Crystal & Space group & Method & Theoretical E_gap [eV] \\
\hline
Nb3VCrN5 & #160 & hybrid DFT (HSE06) & 0.00 \\